{"compound": "wurtzite ZnO", "space_group": "P63mc", "system": "interstitial O, charge +1, spin 1/2, about C1 symmetry, nucleus: O with 4 Zn at 1.93 to 1.99 Å, 2.7 Å from the atom with the most spin", "method": "r2SCAN on HSE06 geometries", "remark": "in a test radical the isotropic part was over 25% off the all-electron value", "isotropic ¹⁷O HFCC [MHz]": -4.69, "b(¹⁷O) in A∥ = a + 2b [MHz]": -3.89}
{"compound": "alpha-quartz SiO2", "space_group": "P3221", "system": "Al on Si's site next to F on O's site, charge -1, spin 1/2, about C1 symmetry, nucleus: O with 1 Si at 1.57 Å and 1 Al at 1.72 Å, 3.76 Å from the atom with the most spin", "method": "DD-PBE0 on HSE06 geometries", "remark": "this charge is never the stable one", "isotropic ¹⁷O HFCC [MHz]": -6.05, "b(¹⁷O) in A∥ = a + 2b [MHz]": -1.60, "nuclear quadrupole coupling constant of ¹⁷O [MHz]": -3.97, "local spin population from Voronoi analysis [electrons]": 0.013}
{"compound": "tetragonal STO", "space_group": "I4/mcm, No. 140", "system": "Al_Ti, charge +1, spin 1, about C1 symmetry, nucleus: O with 1 Al at 1.87 Å, 1 Ti at 2.04 Å and 4 Sr at 2.76 to 2.81 Å, 2.58 Å from the atom with the most spin", "method": "r2SCAN on HSE06 geometries", "remark": "some of the distortion may be the host's own; in a test radical the isotropic part was over 25% off the all-electron value", "isotropic ¹⁷O HFCC [MHz]": -19.6, "b(¹⁷O) in A∥ = a + 2b [MHz]": 10.6}
{"compound": "alpha-Al2O3", "space_group": "R-3c", "system": "P on Al's site, charge -3, spin 1/2, about C1 symmetry, nucleus: O with 3 Al at 1.78 to 1.92 Å and 1 P at 1.94 Å, 1.94 Å from the atom with the most spin", "method": "HSE06", "remark": "this charge is never the stable one", "isotropic ¹⁷O HFCC [MHz]": -26.8, "b(¹⁷O) in A∥ = a + 2b [MHz]": -8.49, "nuclear quadrupole coupling constant of ¹⁷O [MHz]": -1.66, "quadrupolar asymmetry parameter ηQ": 0.34, "local spin population from Voronoi analysis [electrons]": 0.056, "PAW-sphere s spin population of the atom [electrons]": 0.003}
{"compound": "ordered Hf₀.₅Zr₀.₅O₂", "space_group": "Pc, No. 7", "system": "Al_Hf–v_O, polar orthorhombic phase, Hf and Zr in alternate (001) planes, charge 0, spin 1/2, on the O site with 2 Hf and 2 Zr at a mean 2.19 Å, about C1 symmetry, nucleus: O with 2 Zr at 2.04 to 2.12 Å and 1 Hf at 2.14 Å, 5.13 Å from the atom with the most spin", "method": "r2SCAN on HSE06 geometries", "remark": "in a test radical the isotropic part was over 25% off the all-electron value", "isotropic ¹⁷O HFCC [MHz]": -10.3, "b(¹⁷O) in A∥ = a + 2b [MHz]": -1.87}
{"compound": "HfSiO4", "space_group": "I41/amd", "system": "vacancy of Si, charge 0, spin 1, about C1 symmetry, nucleus: O with 1 O at 1.21 Å and 2 Hf at 2.39 to 2.64 Å, 1.21 Å from the atom with the most spin", "method": "DD-PBE0 on HSE06 geometries", "remark": "a lower, rearranged state exists; the state is in doubt", "isotropic ¹⁷O HFCC [MHz]": -33.5, "b(¹⁷O) in A∥ = a + 2b [MHz]": 35.7, "nuclear quadrupole coupling constant of ¹⁷O [MHz]": -10.6, "local spin population from Voronoi analysis [electrons]": 0.768}
{"compound": "hexagonal lanthana", "system": "C_O, charge -1, spin 1/2, on the O site with 6 La at a mean 2.73 Å, about D3d symmetry, nucleus: O with 4 La at 2.35 to 2.43 Å, 5.07 Å from the atom with the most spin, mean of 6 alike", "method": "HSE06", "isotropic ¹⁷O HFCC [MHz]": -3.04, "b(¹⁷O) in A∥ = a + 2b [MHz]": -0.90, "nuclear quadrupole coupling constant of ¹⁷O [MHz]": -0.51, "quadrupolar asymmetry parameter ηQ": 0.24, "local spin population from Voronoi analysis [electrons]": 0.005, "spin-up minus spin-down p occupation in the atom's PAW sphere [electrons]": 0.004}
{"compound": "cubic yttria", "system": "v_O–v_O, charge -1, spin 1/2, about C2 symmetry, nucleus: O with 4 Y at 2.22 to 2.34 Å, 2.34 Å from the atom with the most spin, mean of 2 alike", "method": "DD-PBE0 on HSE06 geometries", "isotropic ¹⁷O HFCC [MHz]": -6.41, "b(¹⁷O) in A∥ = a + 2b [MHz]": -2.41, "nuclear quadrupole coupling constant of ¹⁷O [MHz]": -1.09, "local spin population from Voronoi analysis [electrons]": 0.052}